BaPtZn [P63/mmc], neutral Pt vacancy, 24-atom cell, from the pure elements / DFT-r2SCAN / defect formation enthalpy ΔH_f: 2.04 eV
Mg3HfPd4 [I4/mmm], neutral C interstitial, 32-atom cell, from the pure elements / DFT-r2SCAN / defect formation enthalpy ΔH_f: 1.93 eV
Rh2Cd5 [No. 55], neutral vacancy on the Rh sublattice, 28-atom cell, Rh-rich / r2SCAN+SOC (remark: doubtful: it includes the strain energy of another functional's geometry) / defect formation enthalpy ΔH_f: 0.96 eV
Pd3Tl2Se2 [No. 166], neutral vacancy on the Pd sublattice, 28-atom cell, from the pure elements / OFR2 (remark: doubtful: it includes the strain energy of another functional's geometry) / defect formation enthalpy ΔH_f: 0.71 eV
Sc2AsSe [No. 123], neutral Ar in an interstitial position, 32-atom cell, from the pure elements / r2SCAN+SOC (remark: doubtful: it includes the strain energy of another functional's geometry) / defect formation enthalpy ΔH_f: 7.91 eV
Na2TlBiI6 [No. 146], neutral vacancy on the Na sublattice (site 2 of 2), 30-atom cell, from the pure elements / r2SCAN+D3(BJ) (remark: doubtful: it includes the strain energy of another functional's geometry) / defect formation enthalpy ΔH_f: 3.65 eV
SnClBr [No. 62], neutral vacancy on the Sn sublattice, 24-atom cell, from the pure elements / DFT (LDA) / defect formation enthalpy ΔH_f: 2.88 eV
Cd4S3Se [No. 156], neutral vacancy on the Cd sublattice (site 3 of 4), 32-atom cell, from the pure elements / DFT-PBEsol / defect formation enthalpy ΔH_f: 3.71 eV
CoPdAu2In [No. 156], neutral vacancy on the In sublattice, 30-atom cell, from the pure elements / MACE-MPA-0 (machine-learned potential) / defect formation enthalpy ΔH_f: 1.83 eV
HfTi2N3 [No. 2], neutral H in an interstitial position, 24-atom cell, from the pure elements / MACE-MPA-0 (machine-learned potential) / defect formation enthalpy ΔH_f: 1.44 eV
CaSn4Se5 [No. 71], neutral vacancy on the Se sublattice (site 1 of 3), 30-atom cell, from the pure elements / r2SCAN+rVV10 / defect formation enthalpy ΔH_f: 3.09 eV
Ba2SrMgO [P4/mmm], neutral O vacancy, 30-atom cell, from the pure elements / DFT-HSE06 (remark: doubtful: it includes the strain energy of another functional's geometry) / defect formation enthalpy ΔH_f: 5.48 eV
NaAlSi [No. 129], neutral vacancy on the Na sublattice, 24-atom cell, from the pure elements / DFT-r2SCAN (remark: doubtful) / defect formation enthalpy ΔH_f: 1.16 eV
ZrTa2 [No. 227], neutral antisite Zr on the Ta sublattice, 24-atom cell, Zr-rich / DFT-PBEsol / defect formation enthalpy ΔH_f: 0.63 eV
In2Ga3P5 [No. 119], neutral vacancy on the Ga sublattice (site 2 of 2), 30-atom cell, from the pure elements / DFT-PBEsol (remark: doubtful) / defect formation enthalpy ΔH_f: 4.48 eV
D019 Co3Pt [P63/mmc], neutral C interstitial, 24-atom cell, from the pure elements / PET-OMat-S (machine-learned potential) / defect formation enthalpy ΔH_f: 0.98 eV